Simulation summary

1. oxygen vacancy in amorphous In–Ga–Zn–O (In:Ga:Zn = 1:3:2), mean over 4 sites with 1 In + 2 Ga around the O site: HSE06 (remark: a learned potential made the glass; not checked against measurements) E_a,min (single vacancy hop, q = +2) 0.71 eV